{"formula": "(110)-oriented orthorhombic AgCrSnSe₂S₂ surface", "sg": "Imm2, orthorhombic", "xc": "r2SCAN", "ionization energy [eV]": 5.42}
{"formula": "SrAlSiN3", "sg": "Cc", "case": "(010) surface", "xc": "r2SCAN", "ionization energy [eV]": 3.23}